Calculated properties

Within DD-r2SCAN, a germanium-on-silicon substitution neighboring a missing nitrogen atom in β-Si3N4 (space group P63/m) (N sublattice position coordinated by 3 Si atoms, mean separation 1.73 Å, total spin magnetization 0 μB (charge state +1), 1 μB (charge state 0), metastable state of the +1 defect) (remark: such values missed their lab check) is found to have a vertical PL energy, conduction band electron captured by the defect at q = +1 of 2.64 eV, a vertical optical ionization energy, electron to the conduction band, initial charge state 0 of 4.86 eV, an E_em for hole capture at q = 0 (vertical, if radiative) of 2.09 eV and a vertical excitation energy from the VBM to the defect level, initial charge state +1 of 4.31 eV.
Within HSE06, P on O's site in monoclinic HfO2 (space group P21/c) (on the O site with 3 Hf neighbours at a mean 2.08 Å, net spin 0 μB at charge +3 and 1 μB at charge +2, in a metastable form at charge +3) (remark: it has rearranged away from the named sites; one charge is never the lowest (negative U); such energies were too low in their lab check) is found to have a vertical PL energy, conduction band electron captured by the defect at q = +3 of 1.19 eV and a vertical optical ionization energy, electron to the conduction band, initial charge state +2 of 4.76 eV.